Calculated properties

PET-OMat-S (machine-learned potential) run on U₂Hf (No. 191) finished: G_VRH = 78.17 GPa, VRH-averaged elastic modulus E = 184.8 GPa, elastic stiffness constant C11 = 200.3 GPa, elastic stiffness constant C12 = 81.52 GPa, elastic stiffness constant C13 = 27.37 GPa, elastic stiffness constant C33 = 202.6 GPa
MACE-MPA-0 (machine-learned potential) run on zinc zirconate (No. 62) finished: G_VRH = 73.30 GPa, VRH-averaged elastic modulus E = 192.2 GPa, Poisson's ratio from the Hill-averaged bulk and shear moduli = 0.311, longitudinal sound velocity v_l (polycrystalline) = 6.846 km/s, v_t (polycrystal) = 3.584 km/s, Debye characteristic temperature from elastic data = 522.7 K
SevenNet-l3i5 (machine-learned potential) run on SrZrTeO₆ (No. 149) finished: G_VRH = 39.00 GPa, VRH-averaged elastic modulus E = 101.3 GPa, elastic stiffness constant C11 = 193.5 GPa, elastic stiffness constant C12 = 99.56 GPa, elastic stiffness constant C13 = 44.37 GPa, elastic stiffness constant C33 = 85.39 GPa
PET-OMAD-S (machine-learned potential) run on ordered In₀.₅Ga₀.₅N (No. 26) finished: G_VRH = 71.79 GPa, VRH-averaged elastic modulus E = 186.2 GPa, Poisson's ratio from the Hill-averaged bulk and shear moduli = 0.297, calculated Vickers hardness (empirical relation) = 10.84 GPa, longitudinal sound velocity v_l (polycrystalline) = 6.123 km/s, v_t (polycrystal) = 3.293 km/s
PET-OMat-S (machine-learned potential) run on Sn₂Ge₂SSe₃ (No. 65) finished: G_VRH = 26.89 GPa, VRH-averaged elastic modulus E = 68.15 GPa, Poisson's ratio from the Hill-averaged bulk and shear moduli = 0.267, longitudinal sound velocity v_l (polycrystalline) = 3.930 km/s, v_t (polycrystal) = 2.214 km/s, Debye characteristic temperature from elastic data = 251.9 K
MACE-MPA-0 (machine-learned potential) run on Na₂CuCl₃ (No. 139) finished: G_VRH = 12.51 GPa, VRH-averaged elastic modulus E = 32.23 GPa, elastic stiffness constant C11 = 37.64 GPa, elastic stiffness constant C12 = 12.89 GPa, elastic stiffness constant C13 = 20.55 GPa, elastic stiffness constant C33 = 52.20 GPa
MACE-MPA-0 (machine-learned potential) run on LaCdPO (R-3m) finished: G_VRH = 40.24 GPa, VRH-averaged elastic modulus E = 105.6 GPa, elastic stiffness constant C11 = 141.2 GPa, elastic stiffness constant C12 = 70.90 GPa, elastic stiffness constant C13 = 64.90 GPa, elastic stiffness constant C33 = 159.3 GPa
PET-OMat-S (machine-learned potential) run on CoAl8 (I4/mmm) (remark: doubtful: the cell is unstable against strain in DFT) finished: G_VRH = 21.66 GPa, VRH-averaged elastic modulus E = 60.35 GPa, elastic stiffness constant C11 = 117.2 GPa, elastic stiffness constant C12 = 96.17 GPa, elastic stiffness constant C13 = 69.75 GPa, elastic stiffness constant C33 = 142.3 GPa
PET-OMat-S (machine-learned potential) run on YNi3Si2 (P6/mmm) finished: G_VRH = 74.98 GPa, VRH-averaged elastic modulus E = 192.9 GPa, elastic stiffness constant C11 = 228.9 GPa, elastic stiffness constant C12 = 96.40 GPa, elastic stiffness constant C13 = 105.2 GPa, elastic stiffness constant C33 = 296.4 GPa
PET-OMat-S (machine-learned potential) run on NiPdSn8 (C222) finished: G_VRH = 19.24 GPa, VRH-averaged elastic modulus E = 50.98 GPa, Poisson's ratio from the Hill-averaged bulk and shear moduli = 0.325, longitudinal sound velocity v_l (polycrystalline) = 3.118 km/s, v_t (polycrystal) = 1.588 km/s, Debye characteristic temperature from elastic data = 183.0 K
SevenNet-l3i5 (machine-learned potential) run on LiSr₂AuO₄ (No. 123) finished: G_VRH = 43.55 GPa, VRH-averaged elastic modulus E = 110.2 GPa, elastic stiffness constant C11 = 206.9 GPa, elastic stiffness constant C12 = 44.03 GPa, elastic stiffness constant C13 = 18.76 GPa, elastic stiffness constant C33 = 143.4 GPa
PET-OMAD-S (machine-learned potential) run on ZnGa₂SeTe₃ (No. 5) finished: G_VRH = 21.83 GPa, VRH-averaged elastic modulus E = 53.95 GPa, highest Γ-point phonon frequency of the simulation cell = 232.0 cm⁻¹, total energy minus that of the P1 configuration in which 50% of pairs are unlike = -0.793 meV atom⁻¹, Poisson's ratio from the Hill-averaged bulk and shear moduli = 0.236, longitudinal sound velocity v_l (polycrystalline) = 3.347 km/s
MACE-MPA-0 (machine-learned potential) run on ScCsMo₂O₈ (No. 164) finished: G_VRH = 16.11 GPa, VRH-averaged elastic modulus E = 39.13 GPa, elastic stiffness constant C11 = 75.44 GPa, elastic stiffness constant C12 = 30.38 GPa, elastic stiffness constant C13 = 9.75 GPa, elastic stiffness constant C33 = 17.03 GPa
MACE-MPA-0 (machine-learned potential) run on Y₄HfNi₅ (No. 123) finished: G_VRH = 28.70 GPa, VRH-averaged elastic modulus E = 77.32 GPa, elastic stiffness constant C11 = 143.6 GPa, elastic stiffness constant C12 = 60.22 GPa, elastic stiffness constant C13 = 53.14 GPa, elastic stiffness constant C33 = 139.3 GPa
GGA-PBEsol run on In₆N₂P₃As (No. 156) finished: G_VRH = 28.63 GPa, VRH-averaged elastic modulus E = 75.94 GPa, elastic stiffness constant C11 = 106.9 GPa, elastic stiffness constant C12 = 54.61 GPa, elastic stiffness constant C13 = 48.01 GPa, elastic stiffness constant C33 = 144.6 GPa
PET-OMat-S (machine-learned potential) run on Sc₆In₂N (No. 225) finished: G_VRH = 52.24 GPa, VRH-averaged elastic modulus E = 127.4 GPa, elastic stiffness constant C11 = 131.3 GPa, elastic stiffness constant C12 = 47.78 GPa, elastic stiffness constant C44 = 60.66 GPa, Poisson's ratio from the Hill-averaged bulk and shear moduli = 0.219